{"compound": "SnIn3Mg", "space_group": "P2_1/c, #14", "method": "r²SCAN", "mean Bader basin volume (Mg) [Å³]": 8.1, "mean Bader basin volume (In) [Å³]": 28.7, "mean Bader basin volume (Sn) [Å³]": 34.1}
{"compound": "Sr2AgAu3Al4", "space_group": "P-4m2", "method": "r²SCAN", "mean Bader basin volume (Sr) [Å³]": 18.8, "mean Bader basin volume (Ag) [Å³]": 25.8, "mean Bader basin volume (Au) [Å³]": 35.3, "mean Bader basin volume (Al) [Å³]": 10.9}
{"compound": "Mo3WTe2Se2S4", "space_group": "P3m1, #156", "method": "r2SCAN+rVV10", "mean Bader basin volume (W) [Å³]": 13.4, "mean Bader basin volume (Mo) [Å³]": 13.9, "mean Bader basin volume (Te) [Å³]": 26.9, "mean Bader basin volume (Se) [Å³]": 23.8, "mean Bader basin volume (S) [Å³]": 22.1}
{"compound": "Ru5NiY6", "space_group": "Cmmm, #65", "method": "r²SCAN", "mean Bader basin volume (Y) [Å³]": 14.5, "mean Bader basin volume (Ni) [Å³]": 21.0, "mean Bader basin volume (Ru) [Å³]": 25.1}